Simulation summary

crystal; symmetry; case; functional; remark; density of electronic states g(E) within roughly 0.4 eV on either side of the Fermi level [states/eV per atom]; spin polarization near the Fermi level [%]; total magnetization of the cell [μB]; largest single-site spin moment (m_max) [μB]
Ba3VO5; I4/mcm; neutral Ba interstitial, 36-atom cell; DFT (PBEsol); doubtful: the moment doesn't fit the electron count, so bands are partly filled on this k-mesh; 0.344; 53.01; 5.464; 0.916